{"formula": "Hf2PI2", "sg": "R-3m", "xc": "r²SCAN", "spin polarization of the current (negative for minority spin) [%]": 0.0, "minimum plasma frequency over all directions [eV]": 0.84, "ħω_p (largest principal component) [eV]": 4.44, "resistivity–mean free path product [10⁻¹⁶ Ω m²]": 28.3, "best-axis resistivity scaling figure of merit ρ0 × λ [10⁻¹⁶ Ω m²]": 19.2, "resistivity times electron mean free path along the axis where the product is largest [10⁻¹⁶ Ω m²]": 529.4}
{"formula": "MoGeSi", "sg": "P4/nmm", "xc": "GGA-PBEsol", "resistivity of a square wire of width 8 nm at 300 K [μΩ-cm]": 29.8}